Calculated properties

| compound | system | theory | remark | result |
|---|---|---|---|---|
| clean Ru(0001) surface | reaction Hf(NMe2)4 → C8H23HfN4* + H* (by C-H scission; Hf(NMe2)4 = tetrakis(dimethylamido)hafnium) at a full inhibitor layer of aniline (bound by aniline → C6H6N* + ½ H2; 1.9 per nm²), lateral cell area 1.57 nm², under 10 Pa of gas | transition-state theory on optB88-vdW//r2SCAN+rVV10 | not checked against measurements; with estimated vibrations | Arrhenius activation energy of the surface reaction starting from the adsorbed state at 250 °C 0.49 eV; log10(k/s⁻¹) from the adsorbed state at 250 °C 8.4; log10 k_r (reverse reaction, k_r in s⁻¹) at 250 °C 8.8; log10 of the reaction probability per surface collision at 250 °C -2.9 |
| Si0.5Ge0.5(100)-(2×1), with one H on each dimer atom | reaction BuSH → SBu* + H* (by S-H scission, opening one of the surface's Si-Ge bonds; BuSH = butanethiol), 1.22 nm² cell, gas at 10 Pa | transition-state theory on ωB97M-V//r2SCAN+rVV10 | r2SCAN+rVV10 missed its lab check on sticking probabilities; a higher saddle may lie on the way; one random arrangement of the alloy; the saddle covers only part of the step | Arrhenius activation energy of the surface reaction starting from the adsorbed state at 250 °C 1.28 eV; log10(k/s⁻¹) from the adsorbed state at 250 °C -0.8; log10 k_r (reverse reaction, k_r in s⁻¹) at 250 °C -3.1; log10(r_fwd / s⁻¹) per site at 250 °C, reverse reaction neglected -9.4 |
| a-Al2O3 slab with 7.2 surface OH per nm² | reaction O-H* + BuCCH → O-(BuCCH·H)* (BuCCH = 1-hexyne), lateral cell area 1.11 nm², under 10 Pa of gas | transition-state theory on rev-vdW-DF2//r2SCAN+rVV10 | this method missed its lab check on sticking probabilities; includes a surface proton's move; one patch of a glass that a learned potential made; other bonds change too; the slab has a lower form | Arrhenius activation energy of the surface reaction starting from the adsorbed state at 250 °C 1.24 eV; log10(k/s⁻¹) from the adsorbed state at 250 °C -1.1; log10 k_r (reverse reaction, k_r in s⁻¹) at 250 °C 1.8; log10(r_fwd / s⁻¹) per site at 250 °C, reverse reaction neglected -7.7 |
| OH- and NH-terminated β-Si3N4(0001) (6.0 OH/nm², 6.0 NH/nm²) | reaction O-H* + Ru(EtCp)2 → O-Ru(EtCp)* + EtCpH (Ru(EtCp)2 = bis(ethylcyclopentadienyl)ruthenium), lateral cell area 1.50 nm², under 10 Pa of gas | transition-state theory on ωB97M-V//r2SCAN+rVV10 | r2SCAN+rVV10 missed its lab check on sticking probabilities; the slab has a lower form | Arrhenius activation energy of the surface reaction starting from the adsorbed state at 250 °C 2.04 eV; log10(k/s⁻¹) from the adsorbed state at 250 °C -7.0; log10 k_r (reverse reaction, k_r in s⁻¹) at 250 °C 11.0; log10 of the reaction probability per surface collision at 250 °C -18.9 |
| clean Mo(110) surface | reaction MoO2Cl2 → MoO2Cl* + Cl* at a full inhibitor layer of C6H6 (bound by C6H6 → C6H5* + ½ H2; 2.6 per nm²), lateral cell area 1.54 nm², under 10 Pa of gas | transition-state theory on optB88-vdW//r2SCAN+rVV10 | not checked against measurements; from a constrained structure, not a true saddle; the inhibitors move aside, over an unknown barrier; the rate leaves out the wait in a deeper state, so may be far too fast; the top may be a constrained point on the way into the layer; with estimated vibrations | Arrhenius activation energy of the surface reaction starting from the adsorbed state at 400 °C 0.60 eV; log10(k/s⁻¹) from the adsorbed state at 400 °C 9.1; log10 k_r (reverse reaction, k_r in s⁻¹) at 400 °C -1.0; log10 of the reaction probability per surface collision at 400 °C 0.0 |
| clean Cu(111) surface | reaction MeSO3H → O3SMe* + H* (by O-H scission; MeSO3H = methanesulfonic acid), lateral cell area 0.88 nm², under 10 Pa of gas | transition-state theory on r2SCAN+rVV10 | this method missed its lab check on sticking probabilities | Arrhenius activation energy of the surface reaction starting from the adsorbed state at 250 °C 0.19 eV; log10 of the attempt frequency for reaction from the adsorbed state in s⁻¹ at 250 °C 12.7; log10(k/s⁻¹) from the adsorbed state at 250 °C 10.8; log10 k_r (reverse reaction, k_r in s⁻¹) at 250 °C 1.4; log10 of the reaction probability per surface collision at 250 °C -0.1 |
| a-SiO2 slab with 4.1 surface OH per nm² | reaction O-H* + HfCp2Cl2 → O-Hf(C5H5)2Cl* + HCl (HfCp2Cl2 = dichlorobis(cyclopentadienyl)hafnium) at a full inhibitor layer of acetic acid (bound by AcOH + OH* → C2H3O2* + H2O; 3.4 per nm²), less one molecule per cell,, lateral cell area 1.45 nm², under 10 Pa of gas | transition-state theory on r2SCAN+rVV10 | not checked against measurements; an unconfirmed saddle; one patch of a glass that a learned potential made; the slab has a lower form; with estimated vibrations | Arrhenius activation energy of the surface reaction starting from the adsorbed state at 250 °C 0.91 eV; log10 of the attempt frequency for reaction from the adsorbed state in s⁻¹ at 250 °C 11.4; log10(k/s⁻¹) from the adsorbed state at 250 °C 2.6; log10 k_r (reverse reaction, k_r in s⁻¹) at 250 °C 12.5; log10 of the reaction probability per surface collision at 250 °C -7.0 |
| clean (100) surface of TiN | reaction [C4H9O3P]H* + MoF6 → [C4H9O3P]MoF5* + HF at a full inhibitor layer of butylphosphonic acid (bound by BuPO3H2 → PC4H10O3* + ½ H2; 5.6 per nm²), less one molecule per cell,, lateral cell area 1.78 nm², under 10 Pa of gas | transition-state theory on r2SCAN+rVV10 | not checked against measurements; from a constrained structure, not a true saddle; the adsorbed precursor is ionized, so this holds only at about one per cell; the top may be a constrained point on the way into the layer; with estimated vibrations | Arrhenius activation energy of the surface reaction starting from the adsorbed state at 400 °C 0.07 eV; log10 of the attempt frequency for reaction from the adsorbed state in s⁻¹ at 400 °C 12.2; log10(k/s⁻¹) from the adsorbed state at 400 °C 11.6 |
| amorphous HfO2 with 6.7 OH per nm² | reaction Hf(NMe2)4 → HfC8H24N4(H)* (in which the surface's O-H bond parts, with what it took from the surface in brackets; Hf(NMe2)4 = tetrakis(dimethylamido)hafnium) at a full inhibitor layer of aniline (bound by aniline + OH* → C6H6N* + H2O; 4.2 per nm²), less one molecule per cell,, 1.19 nm² cell, gas at 10 Pa | transition-state theory on ωB97M-V//r2SCAN+rVV10 | not checked against measurements; from a constrained structure, not a true saddle; one patch of a glass that a learned potential made; with estimated vibrations | Arrhenius activation energy of the surface reaction starting from the adsorbed state at 250 °C 0.14 eV; log10(k/s⁻¹) from the adsorbed state at 250 °C 8.6; log10 k_r (reverse reaction, k_r in s⁻¹) at 250 °C 11.7; log10(r_fwd / s⁻¹) per site at 250 °C, reverse reaction neglected 3.1 |
| hydroxylated monoclinic ZrO2 (-111) surface with a bridging OH density of 4.5 nm⁻² | reaction [C2H5O]* + Hf(NMe2)4 → NMe2* + [C2H5O]Hf(NMe2)3 (Hf(NMe2)4 = tetrakis(dimethylamido)hafnium) at a full inhibitor layer of ethanol (bound by EtOH + OH* → C2H5O* + H2O; 4.5 per nm²), lateral cell area 1.33 nm², under 10 Pa of gas | transition-state theory on rev-vdW-DF2//r2SCAN+rVV10 | not checked against measurements; from a constrained structure, not a true saddle; with estimated vibrations | Arrhenius activation energy of the surface reaction starting from the adsorbed state at 250 °C 1.70 eV; log10(k/s⁻¹) from the adsorbed state at 250 °C -9.3; log10 of the reaction probability per surface collision at 250 °C -24.2 |
| clean W(110) surface | reaction SiPh(OMe)3 → C9H13O3Si* + H* (by C-H scission; SiPh(OMe)3 = trimethoxy(phenyl)silane), lateral cell area 1.13 nm², under 10 Pa of gas | transition-state theory on r2SCAN+rVV10 | this method missed its lab check on sticking probabilities; crowded by its periodic images; with estimated vibrations | Arrhenius activation energy of the surface reaction starting from the adsorbed state at 250 °C 0.85 eV; log10 of the attempt frequency for reaction from the adsorbed state in s⁻¹ at 250 °C 13.3; log10(k/s⁻¹) from the adsorbed state at 250 °C 5.2; log10 k_r (reverse reaction, k_r in s⁻¹) at 250 °C 3.5; log10 of the reaction probability per surface collision at 250 °C 0.0 |